First-principles data

1. Rh (Fm-3m, #225), freestanding NW (wire axis ∥ [110], D = 0.81 nm), 10 atoms per repeat, 300 K, current along the wire: PBEsol on rescaled r2SCAN geometries (remark: not checked against measurements; functionals differ widely on its moments) conductance in the ballistic limit 11.5 G₀, ballistic conductance per unit cross-sectional area 1.76 ×10¹⁵ S/m², ballistic G/A as a fraction of the bulk value 0.757, conductivity relative to bulk at the same constant relaxation time 0.410, ratio of majority-spin to total ballistic conductance 50 %
2. TiSi (Pnma), free-standing 0.48 nm diameter [001] nanowire, 6 atoms per repeat, as Ti3Si3, 300 K, current along the wire: PBEsol on rescaled r2SCAN geometries (remark: not checked against measurements; partly reconstructed from the ideal cut; functionals differ widely on its moments) conductance in the ballistic limit 1.90 G₀, ballistic conductance per unit cross-sectional area 0.837 ×10¹⁵ S/m², ballistic G/A as a fraction of the bulk value 3.41, conductivity relative to bulk at the same constant relaxation time 2.88
3. Pt (Fm-3m, #225), freestanding NW (wire axis ∥ [100], D = 1.25 nm), 32 atoms per repeat, 300 K, current along the wire: RPBE on rescaled PBEsol geometries (remark: not checked against measurements) conductance in the ballistic limit 20.7 G₀, ballistic conductance per unit cross-sectional area 1.26 ×10¹⁵ S/m², ballistic G/A as a fraction of the bulk value 0.612, conductivity relative to bulk at the same constant relaxation time 0.292
4. Pd2Si (P-62m, #189), freestanding NW (wire axis ∥ [0001], D = 0.96 nm), 18 atoms per repeat, as Pd12Si6, 300 K, current along the wire: r2SCAN (remark: not checked against measurements) Sharvin conductance at a Fermi-level offset of -0.2 eV 5.56 G₀, Sharvin conductance at a Fermi-level offset of -0.1 eV 6.28 G₀, Sharvin conductance at a Fermi-level offset of +0.1 eV 4.96 G₀, Sharvin conductance at a Fermi-level offset of +0.2 eV 5.23 G₀